Simulation summary

At the BLYP level, a neutral interstitial N atom in Mg2Ni3Si Laves phase (24-atom simulation cell) shows a DOS near E_F (about ±0.4 eV) of 0.454 states/eV per atom.

According to vdW-DF2, Nb substituting for Np in monoclinic NpSi2 (space group No. 15) (1/8 substitution) has a DOS near E_F (about ±0.4 eV) of 1.223 states/eV per atom, a degree of spin polarisation around E_F of 4.74 %, a total spin moment per cell of 3.936 μ_B and a largest single-site spin moment (m_max) of 3.588 μ_B.

At the TM level, Re substituting for Cu in hexagonal Cu3Sn (space group No. 194) (1/18 substitution) shows a DOS near E_F (about ±0.4 eV) of 0.360 states/eV per atom.

At the hybrid DFT (HSE06) level, hexagonal Au7Cu2 (space group No. 189) (remark: doubtful) shows a DOS near E_F (about ±0.4 eV) of 0.263 states/eV per atom.

According to DFT-PBEsol, Fe substituting for Ru (next to 2 Al, 2 Rh, 4 Ru and 6 Ti) in orthorhombic Ti2Ru3RhAl2 (space group No. 25) (1/12 substitution) has a DOS near E_F (about ±0.4 eV) of 0.399 states/eV per atom.

According to DFT-PBEsol, Pb substituting for Ga in rhombohedral Nb2GaC (space group No. 166) (1/7 substitution) has a DOS near E_F (about ±0.4 eV) of 0.491 states/eV per atom.

According to DFT (LDA), cubic Na3N (space group No. 221) has a DOS near E_F (about ±0.4 eV) of 0.619 states/eV per atom.

According to DFT-PBEsol, Pd substituting for Ni (site 1 of 2) in monoclinic Hf2ZrNi2Si3 (space group No. 12) (1/12 substitution) has a DOS near E_F (about ±0.4 eV) of 0.530 states/eV per atom.

At the mBEEF level, Nb6Co2BiSb (space group Pm) shows a DOS near E_F (about ±0.4 eV) of 0.727 states/eV per atom.

According to DFT (r2SCAN), Ba substituting for La in rhombohedral LaCuO3 (1/8 substitution) has a DOS near E_F (about ±0.4 eV) of 0.218 states/eV per atom.

At the r²SCAN+D3(BJ) level, Ti substituting for Sc (site 2 of 3) in monoclinic Sc5Si6 (space group No. 10) (1/20 substitution) shows a DOS near E_F (about ±0.4 eV) of 0.407 states/eV per atom.

According to hybrid DFT (HSE06), a neutral vacant N site (site 2 of 6) in trigonal Ga3AlN3P (space group No. 156) (48-atom simulation cell) has a DOS near E_F (about ±0.4 eV) of 0.083 states/eV per atom.